Calculated properties

the orthorhombic CrMn2C (110) surface in Cmcm, No. 63 (7.6-Å-thick slab) was studied in r2SCAN (remark: doubtful), where its E_vac − E_F equals 4.2 eV.
Within MS0, a neutral N vacancy in Y4CNO2 in I4/mmm (32-atom cell, from the pure elements) (remark: doubtful: it includes the strain energy of another functional's geometry) is found to have an E_form of 3.9 eV.